Calculated properties

| Crystal | System | Functional | Remark | log10 of the reactive sticking coefficient at 300 °C, neglecting site blocking by the layer |
|---|---|---|---|---|
| reaction Rh(Me-amd)(CO)2* → Rh(Me-amd)(CO)* + CO* on Rh(111) precovered with 5.1 C2H5 per nm² | 1.57 nm² cell, Me-amd: N,N'-dimethylacetamidinate | harmonic transition-state theory on r2SCAN+rVV10//rev-vdW-DF2 | the same calculation in rev-vdW-DF2 missed its lab check on clean surfaces' barriers; any barrier to entering the layer is left out; the slab's lower magnetic state isn't used; may be too fast, as any rise to the separated fragments isn't counted | 0.0 |